DFT results

- h-BN, Si_B-Hᵢ pair, at the measured lattice, charge +1, spin 1/2, about Cs symmetry, nucleus: B with 3 N at 1.44 to 1.45 Å, 3.19 Å from the atom with the most spin, mean of 2 alike: HSE06 (remark: this charge is never the stable one; in a test radical the isotropic part was over 25% off the all-electron value) isotropic ¹¹B hyperfine coupling a -1.91 MHz, axial ¹¹B hyperfine coupling b (A∥ = a + 2b) 1.04 MHz